First-principles data

[HSE06 + SOC] BaGe2O5 (No. 64), valence-band holes: Seebeck coefficient S at T = 300 K and doping concentration 1e+18 cm⁻³ = 664 uV/K, Seebeck coefficient S at T = 300 K and doping concentration 1e+19 cm⁻³ = 466 uV/K, Seebeck coefficient S at T = 300 K and doping concentration 1e+20 cm⁻³ = 269 uV/K, Seebeck coefficient S at T = 300 K and doping concentration 1e+21 cm⁻³ = 85 uV/K
[r2SCAN + SOC] SrBiCuOSe2 (P21/m), electrons (remark: The undoped crystal's own electrons and holes change the coefficient by 10 μV/K or more up to 10¹⁹ per cm³ at 900 K, and the second set's often at heavier doping and lower temperature too. Those values hang on the gap, and on giving electrons and holes the same relaxation time. r2SCAN usually makes a gap too narrow. HSE06 gives these bands a gap of 1.40 eV): Seebeck coefficient S at T = 300 K and doping concentration 1e+18 cm⁻³ = -541 uV/K, Seebeck coefficient S at T = 300 K and doping concentration 1e+19 cm⁻³ = -343 uV/K, Seebeck coefficient S at T = 300 K and doping concentration 1e+20 cm⁻³ = -148 uV/K, Seebeck coefficient S at T = 300 K and doping concentration 1e+21 cm⁻³ = -9 uV/K
[HSE06 + SOC] HfSi2O6 (C2/c), holes: Seebeck coefficient S at T = 300 K and doping concentration 1e+18 cm⁻³ = 705 uV/K, Seebeck coefficient S at T = 300 K and doping concentration 1e+19 cm⁻³ = 507 uV/K, Seebeck coefficient S at T = 300 K and doping concentration 1e+20 cm⁻³ = 310 uV/K, Seebeck coefficient S at T = 300 K and doping concentration 1e+21 cm⁻³ = 130 uV/K
[r2SCAN + SOC] Nb(S2)(P2S6) (No. 64), conduction electrons: Seebeck coefficient S at T = 300 K and doping concentration 1e+18 cm⁻³ = -606 uV/K, Seebeck coefficient S at T = 300 K and doping concentration 1e+19 cm⁻³ = -409 uV/K, Seebeck coefficient S at T = 300 K and doping concentration 1e+20 cm⁻³ = -219 uV/K, Seebeck coefficient S at T = 300 K and doping concentration 1e+21 cm⁻³ = -54 uV/K
[HSE06 + SOC] Na2PdH4 (No. 139), conduction electrons: Seebeck coefficient S at T = 300 K and doping concentration 1e+18 cm⁻³ = -474 uV/K, Seebeck coefficient S at T = 300 K and doping concentration 1e+19 cm⁻³ = -284 uV/K, Seebeck coefficient S at T = 300 K and doping concentration 1e+20 cm⁻³ = -122 uV/K, Seebeck coefficient S at T = 300 K and doping concentration 1e+21 cm⁻³ = -31 uV/K
[r2SCAN + SOC] Sr2BN2Cl (No. 62), valence-band holes: Seebeck coefficient S at T = 300 K and doping concentration 1e+18 cm⁻³ = 687 uV/K, Seebeck coefficient S at T = 300 K and doping concentration 1e+19 cm⁻³ = 489 uV/K, Seebeck coefficient S at T = 300 K and doping concentration 1e+20 cm⁻³ = 294 uV/K, Seebeck coefficient S at T = 300 K and doping concentration 1e+21 cm⁻³ = 115 uV/K
[r2SCAN + SOC] KZn(BH4)Cl2 (No. 11), valence-band holes (remark: The holes are so heavy that they may hop rather than move in bands, which the calculation assumes): Seebeck coefficient S at T = 300 K and doping concentration 1e+18 cm⁻³ = 725 uV/K, Seebeck coefficient S at T = 300 K and doping concentration 1e+19 cm⁻³ = 527 uV/K, Seebeck coefficient S at T = 300 K and doping concentration 1e+20 cm⁻³ = 328 uV/K, Seebeck coefficient S at T = 300 K and doping concentration 1e+21 cm⁻³ = 120 uV/K
[HSE06 + SOC] Sn(BF4)2 (No. 12), valence-band holes: Seebeck coefficient S at T = 300 K and doping concentration 1e+18 cm⁻³ = 690 uV/K, Seebeck coefficient S at T = 300 K and doping concentration 1e+19 cm⁻³ = 491 uV/K, Seebeck coefficient S at T = 300 K and doping concentration 1e+20 cm⁻³ = 293 uV/K, Seebeck coefficient S at T = 300 K and doping concentration 1e+21 cm⁻³ = 103 uV/K
[HSE06 + SOC] BaYCuSeS2 (Cmcm), holes: Seebeck coefficient S at T = 300 K and doping concentration 1e+18 cm⁻³ = 466 uV/K, Seebeck coefficient S at T = 300 K and doping concentration 1e+19 cm⁻³ = 274 uV/K, Seebeck coefficient S at T = 300 K and doping concentration 1e+20 cm⁻³ = 126 uV/K, Seebeck coefficient S at T = 300 K and doping concentration 1e+21 cm⁻³ = 49 uV/K
[r2SCAN + SOC] bixbyite Lu2O3, conduction electrons: Seebeck coefficient S at T = 300 K and doping concentration 1e+18 cm⁻³ = -389 uV/K, Seebeck coefficient S at T = 300 K and doping concentration 1e+19 cm⁻³ = -200 uV/K, Seebeck coefficient S at T = 300 K and doping concentration 1e+20 cm⁻³ = -62 uV/K
[r2SCAN + SOC] Sr3SnSe4 (No. 25), conduction electrons (remark: The undoped crystal's own electrons and holes change the coefficient by 10 μV/K or more up to 10¹⁸ per cm³ at 900 K, and the second set's often at heavier doping and lower temperature too. Those values hang on the gap, and on giving electrons and holes the same relaxation time. r2SCAN usually makes a gap too narrow. HSE06 gives these bands a gap of 0.98 eV): Seebeck coefficient S at T = 300 K and doping concentration 1e+18 cm⁻³ = -386 uV/K, Seebeck coefficient S at T = 300 K and doping concentration 1e+19 cm⁻³ = -192 uV/K, Seebeck coefficient S at T = 300 K and doping concentration 1e+20 cm⁻³ = -43 uV/K
[r2SCAN + SOC] Cu3VTe3Se (R3m), holes (remark: The undoped crystal's own electrons and holes change the coefficient by 10 μV/K or more up to 10¹⁸ per cm³ at 600 K and up to 10¹⁹ at 900 K, and the second set's often at heavier doping and lower temperature too. Those values hang on the gap, and on giving electrons and holes the same relaxation time. r2SCAN usually makes a gap too narrow. HSE06 gives these bands a gap of 1.03 eV): Seebeck coefficient S at T = 300 K and doping concentration 1e+18 cm⁻³ = 391 uV/K, Seebeck coefficient S at T = 300 K and doping concentration 1e+19 cm⁻³ = 201 uV/K, Seebeck coefficient S at T = 300 K and doping concentration 1e+20 cm⁻³ = 75 uV/K, Seebeck coefficient S at T = 300 K and doping concentration 1e+21 cm⁻³ = 51 uV/K
[r2SCAN + SOC] SrSiN2 (No. 14), valence-band holes: Seebeck coefficient S at T = 300 K and doping concentration 1e+18 cm⁻³ = 565 uV/K, Seebeck coefficient S at T = 300 K and doping concentration 1e+19 cm⁻³ = 368 uV/K, Seebeck coefficient S at T = 300 K and doping concentration 1e+20 cm⁻³ = 187 uV/K, Seebeck coefficient S at T = 300 K and doping concentration 1e+21 cm⁻³ = 79 uV/K
[HSE06 + SOC] Sr4Bi2O (I4mm), holes: Seebeck coefficient S at T = 300 K and doping concentration 1e+18 cm⁻³ = 356 uV/K, Seebeck coefficient S at T = 300 K and doping concentration 1e+19 cm⁻³ = 184 uV/K, Seebeck coefficient S at T = 300 K and doping concentration 1e+20 cm⁻³ = 79 uV/K
[HSE06 + SOC] BaMgAsF (No. 129), valence-band holes: Seebeck coefficient S at T = 300 K and doping concentration 1e+18 cm⁻³ = 539 uV/K, Seebeck coefficient S at T = 300 K and doping concentration 1e+19 cm⁻³ = 342 uV/K, Seebeck coefficient S at T = 300 K and doping concentration 1e+20 cm⁻³ = 168 uV/K, Seebeck coefficient S at T = 300 K and doping concentration 1e+21 cm⁻³ = 54 uV/K
[r2SCAN + SOC] BaSeF6 (R-3m), electrons: Seebeck coefficient S at T = 300 K and doping concentration 1e+18 cm⁻³ = -707 uV/K, Seebeck coefficient S at T = 300 K and doping concentration 1e+19 cm⁻³ = -509 uV/K, Seebeck coefficient S at T = 300 K and doping concentration 1e+20 cm⁻³ = -314 uV/K, Seebeck coefficient S at T = 300 K and doping concentration 1e+21 cm⁻³ = -136 uV/K
[r2SCAN + SOC] LaZnSn (P63/mmc), holes (remark: The undoped crystal's own electrons and holes change the coefficient by 10 μV/K or more up to 10²⁰ per cm³ at 300 K, up to 10²¹ at 600 K and up to 10²¹ at 900 K, and the second set's often at heavier doping and lower temperature too. Those values, of which some even have their sign reversed, hang on the overlap, and on giving electrons and holes the same relaxation time. r2SCAN can close a real gap. HSE06 gives these bands no gap): Seebeck coefficient S at T = 300 K and doping concentration 1e+18 cm⁻³ = -23 uV/K, Seebeck coefficient S at T = 300 K and doping concentration 1e+19 cm⁻³ = -23 uV/K, Seebeck coefficient S at T = 300 K and doping concentration 1e+20 cm⁻³ = -22 uV/K, Seebeck coefficient S at T = 300 K and doping concentration 1e+21 cm⁻³ = 11 uV/K
[HSE06 + SOC] BaTa2O3(PO4)2 (No. 166), valence-band holes: Seebeck coefficient S at T = 300 K and doping concentration 1e+18 cm⁻³ = 748 uV/K, Seebeck coefficient S at T = 300 K and doping concentration 1e+19 cm⁻³ = 550 uV/K, Seebeck coefficient S at T = 300 K and doping concentration 1e+20 cm⁻³ = 352 uV/K, Seebeck coefficient S at T = 300 K and doping concentration 1e+21 cm⁻³ = 154 uV/K
[HSE06 + SOC] A15 Ta3Sb, conduction electrons: Seebeck coefficient S at T = 300 K and doping concentration 1e+18 cm⁻³ = -1 uV/K, Seebeck coefficient S at T = 300 K and doping concentration 1e+19 cm⁻³ = -2 uV/K, Seebeck coefficient S at T = 300 K and doping concentration 1e+20 cm⁻³ = -5 uV/K, Seebeck coefficient S at T = 300 K and doping concentration 1e+21 cm⁻³ = -22 uV/K
[r2SCAN + SOC] Ag2Ga2Se3S (C2), holes (remark: The undoped crystal's own electrons and holes change the coefficient by 10 μV/K or more up to 10¹⁸ per cm³ at 900 K, and the second set's often at heavier doping and lower temperature too. Those values hang on the gap, and on giving electrons and holes the same relaxation time. r2SCAN usually makes a gap too narrow. HSE06 gives these bands a gap of 1.61 eV): Seebeck coefficient S at T = 300 K and doping concentration 1e+18 cm⁻³ = 469 uV/K, Seebeck coefficient S at T = 300 K and doping concentration 1e+19 cm⁻³ = 281 uV/K, Seebeck coefficient S at T = 300 K and doping concentration 1e+20 cm⁻³ = 144 uV/K, Seebeck coefficient S at T = 300 K and doping concentration 1e+21 cm⁻³ = 78 uV/K
[HSE06 + SOC] Ag2SiSe3 (No. 14), valence-band holes: Seebeck coefficient S at T = 300 K and doping concentration 1e+18 cm⁻³ = 592 uV/K, Seebeck coefficient S at T = 300 K and doping concentration 1e+19 cm⁻³ = 395 uV/K, Seebeck coefficient S at T = 300 K and doping concentration 1e+20 cm⁻³ = 209 uV/K, Seebeck coefficient S at T = 300 K and doping concentration 1e+21 cm⁻³ = 67 uV/K
[HSE06 + SOC] LaBiO3 (No. 148), valence-band holes: Seebeck coefficient S at T = 300 K and doping concentration 1e+18 cm⁻³ = 673 uV/K, Seebeck coefficient S at T = 300 K and doping concentration 1e+19 cm⁻³ = 475 uV/K, Seebeck coefficient S at T = 300 K and doping concentration 1e+20 cm⁻³ = 281 uV/K, Seebeck coefficient S at T = 300 K and doping concentration 1e+21 cm⁻³ = 112 uV/K
[HSE06 + SOC] BaPt4As6 (No. 15), valence-band holes: Seebeck coefficient S at T = 300 K and doping concentration 1e+18 cm⁻³ = 449 uV/K, Seebeck coefficient S at T = 300 K and doping concentration 1e+19 cm⁻³ = 260 uV/K, Seebeck coefficient S at T = 300 K and doping concentration 1e+20 cm⁻³ = 124 uV/K, Seebeck coefficient S at T = 300 K and doping concentration 1e+21 cm⁻³ = 32 uV/K
[HSE06 + SOC] Cs2KRhF6 (No. 225), valence-band holes (remark: The holes are so heavy that they may hop rather than move in bands, which the calculation assumes): Seebeck coefficient S at T = 300 K and doping concentration 1e+18 cm⁻³ = 808 uV/K, Seebeck coefficient S at T = 300 K and doping concentration 1e+19 cm⁻³ = 610 uV/K, Seebeck coefficient S at T = 300 K and doping concentration 1e+20 cm⁻³ = 411 uV/K, Seebeck coefficient S at T = 300 K and doping concentration 1e+21 cm⁻³ = 205 uV/K